We ran PBEsol on MgSn$_{8}$ intermetallic in I4/mmm, tetragonal (remark: without LO-TO splitting) and found that its top zone-centre optical mode is 162 cm-1.

When the nickel germanide Ni$_{5}$Ge in C2/m, monoclinic is calculated with r2SCAN (remark: without LO-TO splitting), the top zone-centre optical mode is 292 cm-1.